DFT results

Calculations on monoclinic Pb2SSeSn2Te2 in Pm, #6 with HSE06 hybrid DFT (remark: doubtful: it includes the strain energy of another functional's geometry) yield an energy relative to the composition-weighted average of Pb2Sn2SeTe3 and Pb2Sn2SeS3 in their R3m forms of 12.24 meV atom⁻¹.